DFT results

orthorhombic NiAu5Cu6 in Cmmm, (010)-oriented surface, 17.5 Å film by r2SCAN => work function 4.9 eV
HfVS2Se2 in Pm, sheet, 2 layers by r²SCAN+D3(BJ) (remark: doubtful) => work function 6.0 eV
tetragonal MgIn2Ga2 in P4/mbm, (100)-oriented surface, 3.6 Å film by r2SCAN (remark: doubtful) => work function 3.8 eV
orthorhombic TaWSi in Ima2, (010)-oriented surface, 12.0 Å film by r2SCAN => work function 3.9 eV
orthorhombic ZrPd2Cu in Pmmn, (100)-oriented surface, 9.1 Å film by HSE06 => work function 4.3 eV
La4AgIn in P4/mmm, (110) surface, 5.5 Å film by HSE06 => work function 3.1 eV
monoclinic AuZn5 in P2_1/m, (100)-oriented surface, 7.7 Å film by vdW-DF3-opt2 => work function 4.6 eV
monoclinic AuAsTe in C2/m, (100)-oriented surface, 17.2 Å film by r2SCAN => work function 4.5 eV